First-principles data

HSE06 predicts that triclinic GdLuY2RuBr5 (No. 1) has a theoretical bandgap energy of 0.57 eV.
HSE06 gives cubic KBaTaReO6 (No. 216) a theoretical bandgap energy of 0.98 eV.
HSE06 predicts that trigonal Zr5O2N4I4 (No. 164) has a theoretical bandgap energy of 1.45 eV.
DD-r2SCANH with spin-orbit coupling predicts that Bi2O3 (I-43d) has a theoretical bandgap energy of 4.60 eV. Experiment gives Bi2O3 (α) a band gap of 2.85 eV (indirect).